When In3AlGeSiAs4 (Pmn21) is calculated with HSE, the computed lowest direct bandgap is 1.09 eV. We ran HSE on BaCaTaN₃ (Cc) and found that its computed lowest direct bandgap is 3.52 eV. When CaO (Fm-3m) is measured, the smallest direct gap is 6.88 eV (NaCl type, single crystal, 2 K, direct gap at X point) and the density is 3.25 g/cm³ (298 K). When rock-salt CaO (Fm-3m) is calculated with HSE, the computed lowest direct bandgap is 5.73 eV, the mass per unit volume is 3.37 g/cm3 and the decomposition energy (negative if stable) is -919 meV atom⁻¹. When LaSbSiO₆ (P6̄c2) is calculated with HSE, the computed lowest direct bandgap is 6.09 eV, the mass per unit volume is 5.66 g/cm3 and the decomposition energy (negative if stable) is 36 meV atom⁻¹.